{"compound": "a-In-Ga-O (cation ratio In:Ga = 1:5)", "system": "Ga atom (with a share of the trapped electrons; neighbours O at 1.95, 2.04 and 2.15 Å; nearest metal Ga at 2.50 Å; 1.75 Å from the defect) at an O vacancy holding one H (charge -1; as H on metal; the missing O was bonded to 3 Ga; nearest metals Ga at 1.8 Å, Ga at 1.8 Å, Ga at 2.0 Å, Ga at 3.3 Å and Ga at 3.6 Å)", "method": "r2SCAN ΔSCF", "remark": "not checked against measurements; a learned potential made the glass; metals trap two of the electrons, and in HSE06 such forms are almost never as stable as charge +1; without the cell's charged background, about 0.2 eV higher per unit of positive charge", "XPS chemical shift ΔEb of the Ga 2p level relative to its mean in the defect-free film [eV]": -0.49}